Calculated properties

With r²SCAN+D3(BJ), we obtain for a sheet of CdCl2 (R-3m) (5 layers) an electron affinity χ of 4.05 eV. Calculations on a (110) film of Co (about 9 Å thick, with Fe for the outermost Co) with GGA-PBEsol yield a workfunction of 4.11 eV.